According to DFT-PBEsol, the (001) surface of TiTaSi4 (space group P2/c) (8.3 Å film) has a ⟨d_NN⟩ of 2.509 Å, a distance between the top and bottom atomic planes of the slab of 7.310 Å and a smallest interatomic separation of 2.474 Å. At the rVV10 level, a 2D form of rhombohedral GeCr2SiSe6 (space group No. 146) (1 layer) shows a ⟨d_NN⟩ of 2.410 Å, a thickness between the outermost atoms of 3.291 Å and a cell parameter a of 6.362 Å. At the DFT (r2SCAN) level, the (100) facet of monoclinic AgIn (space group No. 12) (9.6 Å film) shows a ⟨d_NN⟩ of 2.898 Å, a distance between the top and bottom atomic planes of the slab of 7.739 Å and a smallest interatomic separation of 2.847 Å. At the DFT-PBE level, the (11-20) facet of hexagonal TiNbAlC (space group No. 186) (6.2 Å film) shows a ⟨d_NN⟩ of 2.225 Å, a distance between the top and bottom atomic planes of the slab of 4.577 Å and a smallest interatomic separation of 2.017 Å. At the DFT (r2SCAN) level, the (11-20) facet of hexagonal BeZrB (space group No. 187) (6.8 Å film) shows a ⟨d_NN⟩ of 2.075 Å, a distance between the top and bottom atomic planes of the slab of 5.081 Å and a smallest interatomic separation of 1.859 Å. According to DFT-PBEsol, the (11-20) surface of Zr2CN (space group R-3m) (9.8 Å film) has a ⟨d_NN⟩ of 2.216 Å, a distance between the top and bottom atomic planes of the slab of 8.103 Å and a smallest interatomic separation of 2.168 Å. At the DFT-PBEsol level, the (110) surface of WGe2 (space group I4/mmm) (4.7 Å film) shows a ⟨d_NN⟩ of 2.611 Å, a distance between the top and bottom atomic planes of the slab of 2.789 Å and a smallest interatomic separation of 2.611 Å. At the DFT-PBE level, the (001) surface of SrAg2Hg (space group Cmcm) (7.5 Å film) shows a ⟨d_NN⟩ of 2.937 Å, a distance between the top and bottom atomic planes of the slab of 6.240 Å and a smallest interatomic separation of 2.773 Å. According to PBE+D3(BJ), a 2D form of 14H-cadmium iodide (space group No. 156) (2 layers) has a ⟨d_NN⟩ of 3.003 Å, a thickness between the outermost atoms of 10.34 Å and a mean interlayer d-spacing of 6.861 Å. According to DFT-PBEsol, the (001) facet of tetragonal MnFeAl2Sn2 (space group No. 115) (12.0 Å film) has a ⟨d_NN⟩ of 2.547 Å, a distance between the top and bottom atomic planes of the slab of 9.855 Å and a smallest interatomic separation of 2.432 Å. According to DFT-PBE, the (010) surface of HfTiCSi (space group Pmc21) (9.6 Å film) has a ⟨d_NN⟩ of 2.245 Å, a distance between the top and bottom atomic planes of the slab of 8.398 Å and a smallest interatomic separation of 2.098 Å. According to DFT-PBEsol, the (0001) surface of WPb2 (space group P6222) (5.0 Å film) has a ⟨d_NN⟩ of 2.793 Å, a distance between the top and bottom atomic planes of the slab of 3.222 Å and a smallest interatomic separation of 2.793 Å. According to DFT-PBE, the (110) facet of orthorhombic TiGeSi (space group No. 22) (4.3 Å film) has a ⟨d_NN⟩ of 2.518 Å, a distance between the top and bottom atomic planes of the slab of 3.301 Å and a smallest interatomic separation of 2.502 Å. At the DFT-PBE level, the (10-10) facet of δ-AuSn (15.3 Å film) shows a ⟨d_NN⟩ of 2.844 Å, a distance between the top and bottom atomic planes of the slab of 13.60 Å and a smallest interatomic separation of 2.804 Å. According to DFT-PBEsol, the (010) facet of orthorhombic GaAl2N3 (space group No. 44) (14.1 Å film) has a ⟨d_NN⟩ of 1.874 Å, a distance between the top and bottom atomic planes of the slab of 12.59 Å and a smallest interatomic separation of 1.792 Å. At the DFT (LDA) level, the (0001) surface of beta-Ge3N4 (space group P63/m) (6.1 Å film) shows a ⟨d_NN⟩ of 1.769 Å, a distance between the top and bottom atomic planes of the slab of 5.203 Å and a smallest interatomic separation of 1.720 Å. At the DFT-PBE level, the (0001) facet of hcp titanium (4.6 Å film) shows a ⟨d_NN⟩ of 2.661 Å, a distance between the top and bottom atomic planes of the slab of 2.052 Å and a smallest interatomic separation of 2.661 Å. At the DFT-PBEsol level, a (101)-oriented film of LaFe2P2 (about 7 Å thick (on the ordered crystal's own axes), with Bi for the outermost P) shows a ⟨d_NN⟩ of 2.418 Å, a thickness between the outermost atoms of 7.462 Å and a nearest-neighbour separation between a substitutional atom and the host film of 2.593 Å. According to DFT-PBEsol, the (110) facet of cubic sodium bismuthide (Na3Bi) (space group No. 225) (8.1 Å film) has a ⟨d_NN⟩ of 3.164 Å, a distance between the top and bottom atomic planes of the slab of 5.786 Å and a smallest interatomic separation of 3.109 Å. According to DFT-PBEsol, the (11-20) facet of rhombohedral CdGePAs (space group No. 160) (4.1 Å film) has a ⟨d_NN⟩ of 2.332 Å, a distance between the top and bottom atomic planes of the slab of 2.909 Å and a smallest interatomic separation of 2.235 Å. According to r²SCAN+D3(BJ), a 2D form of monoclinic HfTiSe2Te2 (space group No. 6) (1 layer) has a ⟨d_NN⟩ of 2.656 Å, a thickness between the outermost atoms of 3.307 Å, a cell parameter a of 3.760 Å and a lattice parameter b of 6.507 Å. At the DFT-PBEsol level, the (111) facet of cubic indium (In) (space group No. 229) (9.7 Å film) (remark: doubtful: the k-mesh, or the interpolation on it, may be too coarse) shows a ⟨d_NN⟩ of 3.085 Å, a distance between the top and bottom atomic planes of the slab of 7.586 Å and a smallest interatomic separation of 3.074 Å. According to DFT-PBE, the (11-20) facet of trigonal PbSiC2 (space group No. 156) (6.8 Å film) has a ⟨d_NN⟩ of 1.981 Å, a distance between the top and bottom atomic planes of the slab of 6.195 Å and a smallest interatomic separation of 1.782 Å. According to DFT-PBE, the (001) facet of rutile-type ruthenium dioxide (6.2 Å film) has a ⟨d_NN⟩ of 1.871 Å, a distance between the top and bottom atomic planes of the slab of 4.568 Å and a smallest interatomic separation of 1.836 Å. According to DFT (LDA), the (010) surface of Cu2SnS3 (space group Cc) (11.3 Å film) has a ⟨d_NN⟩ of 2.251 Å, a distance between the top and bottom atomic planes of the slab of 9.693 Å and a smallest interatomic separation of 2.165 Å. According to DFT-PBEsol, the (111) facet of L12 Ni3Mn (space group No. 221) (6.1 Å film) has a ⟨d_NN⟩ of 2.451 Å, a distance between the top and bottom atomic planes of the slab of 4.143 Å and a smallest interatomic separation of 2.445 Å. According to DFT (LDA), the (0001) facet of hexagonal potassium phosphide (K3P) (space group No. 194) (19.4 Å film) has a ⟨d_NN⟩ of 3.209 Å, a distance between the top and bottom atomic planes of the slab of 17.95 Å and a smallest interatomic separation of 3.165 Å. According to DFT-PBE, the (10-10) facet of trigonal Sc2VN3 (space group No. 164) (5.3 Å film) has a ⟨d_NN⟩ of 1.997 Å, a distance between the top and bottom atomic planes of the slab of 4.142 Å and a smallest interatomic separation of 1.851 Å. According to DFT (r2SCAN), a 2D form of W2MoTe2S2Se2 has a ⟨d_NN⟩ of 2.501 Å, a thickness between the outermost atoms of 3.947 Å, a cell parameter a of 3.349 Å, a lattice parameter b of 17.24 Å, a S–neighbour distance averaged over the 3 closest atoms of 2.406 Å and a Te–neighbour distance averaged over the 3 closest atoms of 2.729 Å. According to DFT-PBE, the (110) facet of cubic hafnium silicate (HfSiO4) (space group No. 216) (8.7 Å film) has a ⟨d_NN⟩ of 1.686 Å, a distance between the top and bottom atomic planes of the slab of 8.750 Å and a smallest interatomic separation of 1.558 Å. According to PBE+D3(BJ), a sheet of ZrTe2 (space group P-3m1) (1 layer) has a ⟨d_NN⟩ of 2.897 Å, a thickness between the outermost atoms of 3.667 Å and a cell parameter a of 3.885 Å. At the DFT-PBEsol level, the (110) facet of orthorhombic TiSnS4 (space group No. 74) (7.5 Å film) shows a ⟨d_NN⟩ of 2.384 Å, a distance between the top and bottom atomic planes of the slab of 5.693 Å and a smallest interatomic separation of 2.318 Å.